DFT results

* ZnIn₂Se₂S₂ (P1, no. 1): r²SCAN with spin–orbit coupling intrinsic carrier density at 900 K 1.1e+15 cm^-3
* BaGe₂As₂ (P4₂mc, no. 105): r²SCAN with spin–orbit coupling (remark: The undoped crystal's own electrons and holes change the coefficient by 10 μV/K or more up to 10¹⁸ per cm³ at 600 K and up to 10¹⁹ at 900 K, and the second set's often at heavier doping and lower temperature too. Those values hang on the gap, and on giving electrons and holes the same relaxation time. r2SCAN usually makes a gap too narrow. HSE06 gives these bands a gap of 0.69 eV) intrinsic carrier density at room temperature 2.4e+15 cm^-3, intrinsic carrier density at 600 K 4.7e+17 cm^-3, intrinsic carrier density at 900 K 3.8e+18 cm^-3